According to non-spin-polarized r2SCAN+rVV10//rev-vdW-DF2 in VASP, the reaction CH2NH* → CHNH* + H* on MnP-type RhSi(011) (remark: the same calculation in rev-vdW-DF2 missed its lab check; these minima needn't be the lowest) has a forward activation energy from the local minimum immediately preceding the transition state of 0.685 eV and a reverse barrier from the local minimum just after the transition state of 0.788 eV.

According to r2SCAN-D4/SMD//B3LYP-D4, the aqueous cleavage of the Si-O bond of Si(CH3)(OH)2-OSiH3 (a cluster model of a low-k organosilicate) by water (3 further explicit waters, in pure water, associative path) (remark: this method missed its lab check; in ωB97M-V/SMD it lies below a neighboring minimum, so is no barrier from that side) has a free energy of activation from the separated reactants to the first transition state at 25 °C (Si–O bond formation with 2 hydrogen transfers) of 85.6 kJ/mol and a G(TS2) − G(separated reactants) for Si–O bond breaking with H transfer at 25 °C of 89.8 kJ/mol.

According to a collision-limit estimate on CCSD(T)//PBE0-D3(BJ), the gas-phase reaction TaBr2 → TaBr + Br (remark: not checked against measurements; a ground state's spin is unsure; spin-orbit coupling is treated only roughly) has an upper-limit estimate of log10(k∞ / s⁻¹) at T = 200 °C of -34.0, an upper-limit estimate of log10(k∞ / s⁻¹) at T = 300 °C of -25.2 and an upper-limit estimate of log10(k∞ / s⁻¹) at T = 400 °C of -19.0.

At the PBE0-D3(BJ)//ωB97X-D3(BJ) level, gaseous N2F4 (name: tetrafluorohydrazine) (remark: not checked against measurements) shows an EA_ad (anion is a loosely bound fragment complex) of 2.24 eV and a VDE of the anionic complex of weakly interacting fragments of 5.04 eV.

According to PBEsol + transition-state theory with r2SCAN vibrations, titanium disilicide (space group Fddd) (at stoichiometry, cell setting with a < b < c) (remark: the same calculation in r2SCAN missed its lab check on diffusion in compounds; leaves out a mechanism that could be faster; a lower path may exist) has an Arrhenius activation energy of the a-axis mass-transport diffusion coefficient of complete formula units (not a tracer coefficient) at 300 °C of 5.09 eV, a log10[Df.u. (cm² s⁻¹)] for net mass transport, not tracer diffusion, at 100 °C, ∥ a of -67.5, a log10[Df.u. (cm² s⁻¹)] for net mass transport, not tracer diffusion, at 300 °C, ∥ a of -43.7 and a log10[Df.u. (cm² s⁻¹)] for net mass transport, not tracer diffusion, at 400 °C, ∥ a of -37.0.

According to ωB97M-V//PBE0-D3(BJ), the gas-phase reaction Ir(EtCp)(chd) → Ir(cyclo[C(CH2)CHCHCHCH])(chd) + CH3 (chd: 1,3-cyclohexadiene) (remark: not checked against measurements) has an enthalpy of reaction at 298 K of 343.7 kJ/mol.

At the RPBE on r2SCAN+rVV10 geometries level, Fe on free-standing 1L h-BN with a single-ring hexavacancy (remark: the same calculation in r2SCAN+rVV10 missed its lab check) shows a binding energy at the global-minimum site with respect to the free atom, positive if bound of 4.59 eV and a most favourable site energy, adatom on the perfect sheet taken as zero of -4.74 eV.

At the r2SCAN+rVV10 level, a freestanding (001)-oriented tetragonal ZrO2 (P42/nmc) thin film with a thickness of 6 cation layers (1 adsorbed HF per face per 26 Å² surface unit cell, indices based on a 3.6 × 3.6 × 5.2 Å unit cell) (remark: not checked against measurements; the film left that phase as it relaxed, and what it became depends on the search) shows an average Bader charge per cation in cation layer 1 from each surface, both sides averaged of 2.68 e, an average Bader charge per cation in cation layer 2 from each surface, both sides averaged of 2.68 e and an average Bader charge per cation in cation layer 3 from each surface, both sides averaged of 2.68 e.

According to PBEsol on rescaled r2SCAN geometries, an unsupported nanowire of diameter 1.26 nm with its axis along [110], made of tungsten disilicide (space group I4/mmm) (42-atom W14Si28 repeat unit) (remark: this method missed its lab check on elements' work functions) has a WF of 4.45 eV.

According to DFT (r2SCAN), an O atom (bonded to 2 Ga and 1 Zn at 1.80 to 1.98 Å) in InGaZnO4 (amorphous, quench rate = 3 K/ps) (undefected host, quenched structure no. 5) (remark: such values missed their lab check; a learned potential made the glass; the sign means little, as η is near 1) has a ¹⁷O quadrupole coupling constant (C_Q) of 4.32 MHz and a η (EFG) of 0.98.

According to hybrid DFT (HSE06), O on N's site in a stack of monoclinic HfO2(001) between TaN(001) electrodes (site in the electrode's interface layer (interface 1), CN(Ta) = 5, 7.5×10¹³ cm⁻²) (remark: one site in one model; unstable Bader basins) has a Bader charge on O of -1.40 e.

At the r2SCAN + defect scattering theory level, a platinum-on-aluminum antisite defect in PtAl (space group P213) (remark: not checked against measurements; only the initial slope, as a whole at.% may add far less; may not be converged with the cell's size; spin-orbit coupling would change it) shows a residual resistivity increase per at.% of defects, dilute limit of 59.5 μΩ cm per at.%.

At the DFT (r2SCAN) level, interstitial boron in aluminum nitride (remark: the spin is unsure; a lower state may be missing) shows a no. of unpaired e⁻ (charge +3) of 0.0, a no. of unpaired e⁻ (charge +2) of 1, a no. of unpaired e⁻ (charge +1) of 0.0, a no. of unpaired e⁻ (charge 0) of 1, a no. of unpaired e⁻ (charge -1) of 2 and a no. of unpaired e⁻ (charge -2) of 1.

At the r2SCAN with HSE06 band edges level, interstitial iron in monoclinic hafnium oxide (space group P21/c) (remark: a lower state may be missing; less sure for a partly filled d or f shell; an unsure finite-size correction; the carriers may be the host's own; a charge may not be stable; the host's gap may be too narrow) shows a (+3/+4) level relative to the valence band maximum of 0.40 eV and a (+3/+4) level's depth below the conduction band minimum of 5.28 eV.

At the HSE06 + transition-state theory with a kT/h prefactor level, oxygen vacancy near the a-HfO2/a-InGaZnO4 interface (0.5 Å into the amorphous InGaZnO4 from interface 2, total charge +2, reaction: H in the O vacancy + H on a nearby anion → the vacancy + H2) (remark: one path at one site in one model; not checked against measurements) shows a log10(k_rev/s⁻¹) with zero-point energy correction at 125 °C of 10.5 and a log10(k_rev/s⁻¹) with zero-point energy correction at 400 °C of 11.7.

According to PBEsol ΔSCF on r2SCAN+rVV10 geometries, an F atom (bonded to C, and to Al of the surface; one of 2 alike) of intact adsorbed hexafluoroacetylacetone (enol) on bare α-Al2O3(0001) (coverage 0.73 per nm²) (remark: its lab check passed, but had no case like this; at best metastable, as a reacted form is lower; a bond of the surface opens) has a binding energy Eb of the fluorine 1s level with respect to the vacuum level of the surface without adsorbates (calibrated to one measured line) of 693.69 eV.

According to DFT-LDA, Sr3Ti2O7 in the Ruddlesden-Popper structure (single-domain (001) film, -1% epitaxial strain, I4/mmm phase, parent Ruddlesden-Popper axes a ≤ b, T = 0 K, fixed strain) (remark: the same calculation in r2SCAN+rVV10 missed its lab check; its symmetry isn't settled) has a secant permittivity along the film normal between ±1 MV/cm of 29.8, a P(1 MV/cm) − P(0) along the film normal of 2.55 μC cm⁻² and a stored energy density U (E = 1 MV/cm, out of plane) of 1.27 J/cm³.

According to HSE06 on r2SCAN geometries, an H atom (of a hydroxyl; nearest O at 0.989 and 2.51 Å; its O has Zn at 2.05 Å (which has 4 O), In at 2.21 Å (6 O), Zn at 2.25 Å (5 O)) at interstitial H (charge -1; as a hydroxyl; nearest metals Zn at 2.0 Å, Zn at 2.2 Å, Zn at 2.6 Å, In at 2.6 Å and Zn at 2.7 Å) in a-InZnO (In:Zn = 1:3) (remark: such values missed their lab check, which had only other elements; a learned potential made the glass; it may ionize in a larger cell; metals trap two of the electrons, and in HSE06 such forms are almost never as stable as charge +1) has a ²H quadrupole coupling C_Q (eQV_zz/h) of 0.232 MHz and a η (EFG) of 0.07.

According to LC-ωPBE-D3(BJ)/SMD//B3LYP-D4 with no outer waters, the aqueous conversion of [La(C2O4)(H2O)7]⁺ (capped square antiprismatic, singlet, ligand bound by 2 carboxyl O) to [La(C2O4)(H2O)6]⁺ (dodecahedral, singlet, ligand bound by 2 carboxyl O) (balanced by liquid water; ligand, in any protonation state: oxalate) (remark: not checked against measurements) has a change in standard Gibbs free energy at 25 °C of -5.8 kJ/mol.

At the r2SCAN+rVV10 level, one Mg atom on free-standing monolayer 1T-TiS2 with one S vacancy in the upper face (where it lands from above) (remark: this method missed its lab check) shows an out-of-plane position relative to the sheet centre plane of 2.05 angstrom.

According to r2SCAN + Boltzmann transport, D022 Al3Ti(112) under a thin melt-quenched Al2O3 layer (layer areal density 50 atoms/nm², average of 2 samples, 110 Å² in-plane cell) (remark: this method missed its lab check on pure metals; a learned potential made the layer) has a diffuse scattering fraction 1 - p (0 for specular scattering) of 0.876, a Δρ·d per surface, thick-film limit, averaged over current directions of 22.11 μΩ cm nm, a dρ/d(1/t) per surface in the thick-film limit, J ∥ [11-1] of 26.25 μΩ cm nm and a dρ/d(1/t) per surface in the thick-film limit, J ∥ [1-10] of 17.97 μΩ cm nm.

According to r2SCAN+rVV10, In-doped puckered SnS monolayer, In on the Sn sublattice, free-standing (remark: such values missed their lab check) has a (−1/+1) level relative to the valence band maximum of 0.77 eV, a (−1/+1) level's depth below the conduction band minimum of 1.10 eV and a vacuum-aligned ε(+1/-1) of -4.18 eV.

At the r2SCAN+rVV10 level, tetragonal HfO2:Ce (P42/nmc, Ce at 6.25% of cations) (epitaxially strained to the (111) plane of the polar phase at 0% biaxial strain, in its own lowest-energy orientation, single Hf30Ce2O64 SQS) shows an average effective coordination number of Ce of 7.5, an average length of bonds to Ce of 2.290 angstrom, an average effective coordination number of Hf of 6.6, an average length of bonds to Hf of 2.140 angstrom, an average effective coordination number of O of 3.3 and an average length of bonds to O of 2.148 angstrom.

At the LAK on r2SCAN geometries level, an O vacancy (charge +1; the missing O was bonded to 1 In and 2 Zn; nearest metals Zn at 1.8 Å, In at 2.0 Å, Zn at 2.3 Å, Zn at 3.4 Å and Zn at 3.5 Å) in a-InZnO (In:Zn = 1:1) (remark: not checked against measurements; a learned potential made the glass; this form is never the stable one in HSE06) shows a root-mean-square width of the entire electron spin resonance spectrum arising from indium, gallium and hydrogen hyperfine interactions of 323.4 mT, a standard deviation σ of the entire In, Ga and H hyperfine pattern in ESR after removing the nucleus with the largest contribution of 4.2 mT and a spin-density participation ratio normalised to a cell of about 160 atoms of 0.048.

According to r2SCAN (VASP), C on Ge's site at the I3 (T2) stacking fault on (0001) in Ge (space group P63/mmc) (charge 0) has a relaxation volume far from the fault of -26.4 Å^3.

According to CCSD(T)//ωB97X-D3(BJ), the polar dissociation of an isolated AlClBr molecule to AlBr⁺ and Cl⁻ by electron impact (remark: not checked against measurements) has a thermochemical threshold at 0 K of 8.52 eV.

At the scalar-relativistic r2SCAN level, the isolated neutral Mo–Sn diatomic system (lowest-energy electronic state found) shows an E_HOMO at R = 1.4 Å of -4.04 eV, an E_HOMO at R = 1.5 Å of -3.67 eV, an E_HOMO at R = 1.6 Å of -4.00 eV, an E_HOMO at R = 1.8 Å of -4.48 eV, an E_HOMO at R = 2 Å of -4.76 eV and an E_HOMO at R = 2.2 Å of -4.59 eV.

According to scalar-relativistic ωB97M-V, the isolated neutral Ar–Sr diatomic system (b = 0 trajectory on the lowest electronic state found, as a function of relative translational energy) (remark: not checked against measurements) has a distance of closest approach at 1 eV of 2.500 angstrom, a distance of closest approach at 3 eV of 2.147 angstrom, a distance of closest approach at 10 eV of 1.788 angstrom, a distance of closest approach at 30 eV of 1.454 angstrom, a distance of closest approach at 100 eV of 1.094 angstrom and a distance of closest approach at 300 eV of 0.809 angstrom.

According to r2SCAN-D4//ωB97X-D3(BJ), the gas-phase ion-pair formation e⁻ + ZnF(NH2) → ZnF⁺ + NH2⁻ + e⁻ (remark: not checked against measurements) has a thermochemical threshold at 0 K of 12.48 eV.

According to ωB97M-V/C-PCM//B3LYP-D4 with no outer waters and a literature proton hydration energy, the aqueous equilibrium [Co(C3H2O4)(H2O)4] ⇌ [Co(C3H2O4)(OH)(H2O)3]⁻ + H⁺ (ligand, in any protonation state: malonate) (remark: the same calculation in ωB97M-V/SMD missed its lab check) has a −log Ka at 25 °C of 10.5.

At the HSE06 + Boltzmann transport with a constant mean free path level, C14 Laves phase KNa2 (r²SCAN geometry) (remark: not checked against measurements; a lower, magnetic state may exist) shows a [ρ(B) − ρ(0)]/ρ(0) (orbital, B ⊥ J, mean of three axes, Bλ = 100 T nm) of 4.7 %, a [ρ(B) − ρ(0)]/ρ(0) (orbital, B ⊥ J, mean of three axes, Bλ = 1000 T nm) of 91 %, an orbital LMR at B × MFP = 100 T nm (mean of three axes) of 2.4 % and an orbital LMR at B × MFP = 1000 T nm (mean of three axes) of 33 %.

At the DFT (r2SCAN) level, an O atom (bonded to 3 In and 1 Ga; 2.69 Å from the defect) at interstitial H (charge -1; as H on metal; nearest metals In at 1.8 Å, In at 2.2 Å, In at 2.5 Å, In at 3.0 Å and In at 3.2 Å) in a-InGaO (In:Ga = 2:1) (remark: such values missed their lab check; a learned potential made the glass; usually not the lowest form at this charge; includes a lasting rearrangement of the glass) shows a ¹⁷O quadrupole coupling constant (C_Q) of -2.43 MHz and a η (EFG) of 0.55.